Q: What does DFT-LDA give for Pt7Al (Fm-3m, no. 225) (+3% uniaxial strain along [111]) (remark: doubtful: the average over energy may be far from the value at the Fermi level itself, and can even change the other way)?
A: The density of states within about 0.2 eV of the Fermi level is 1.094 states/eV per atom.

Q: What does HSE06 hybrid DFT give for MgCdHgS3 (C222)?
A: The energy relative to the Imm2 order is 0.215 meV/atom.

Q: What does OFR2 give for FeRh2Al3 (P4/mmm, no. 123)?
A: The volume is 13 Å³ per atom.

Task: estimate the HSE06 hybrid DFT result for NaMg2AlSeS3 (Cm, no. 8) (-2% biaxial strain in the (010) plane).
Answer: longest distance from Se to its first shell of neighbours 2.810 Å and strain normal to the (010) plane 2.225 %